{"compound": "electron-attachment-induced dissociation of vapor-phase (CF₃)₂C=CH₂ into (CF₃)₂CCH⁻ and neutral H", "system": "parent molecule: hexafluoroisobutene", "method": "PBE0-D3(BJ)//ωB97X-D3(BJ)", "remark": "not checked against measurements", "thermochemical threshold energy at 0 K [eV]": 2.52}
{"compound": "gas-phase dissociative ionization e⁻ + AlCl3(SMe2) → AlCl2(SMe2)⁺ + Cl + 2 e⁻", "method": "PBE0-D3(BJ)//ωB97X-D3(BJ)", "remark": "not checked against measurements", "thermochemical threshold energy at 0 K [eV]": 11.20}
{"compound": "gas-phase ion-pair formation e⁻ + InH2(NHtBu) → InH(NHtBu)⁺ + H⁻ + e⁻", "method": "PBE0-D3(BJ)//ωB97X-D3(BJ)", "remark": "not checked against measurements", "thermochemical threshold energy at 0 K [eV]": 8.52}
{"compound": "gas-phase DEA channel SnCl₂(NH₂) + e⁻ → SnCl₂⁻ + NH₂", "method": "ωB97M-V//ωB97X-D3(BJ)", "remark": "not checked against measurements", "thermochemical threshold energy at 0 K [eV]": -0.34}
{"compound": "gas-phase ion-pair formation e⁻ + SnCl2(NHMe2) → SnCl(NHMe2)⁺ + Cl⁻ + e⁻", "method": "ωB97M-V//ωB97X-D3(BJ)", "remark": "not checked against measurements", "thermochemical threshold energy at 0 K [eV]": 6.59}
{"compound": "gas-phase DEA channel AlH₃(OH₂) + e⁻ → AlH₃⁻ + H₂O", "method": "PBE0-D3(BJ)//ωB97X-D3(BJ)", "remark": "not checked against measurements", "thermochemical threshold energy at 0 K [eV]": 0.27}
{"compound": "gas-phase dissociative ionization e⁻ + Fe(chd)(CO)2 → Fe(CO)2⁺ + chd + 2 e⁻", "system": "chd: 1,3-cyclohexadiene", "method": "B2GP-PLYP-D3(BJ)//ωB97X-D3(BJ)", "remark": "not checked against measurements; a ground state's spin is unsure", "thermochemical threshold energy at 0 K [eV]": 9.33}
{"compound": "gas-phase Mn(CO)₄⁺ production via e⁻ + Mn(CO)₅ → Mn(CO)₄⁺ + CO + 2e⁻", "method": "PBE0-D3(BJ)//ωB97X-D3(BJ)", "remark": "not checked against measurements; a ground state's spin is unsure", "thermochemical threshold energy at 0 K [eV]": 8.91}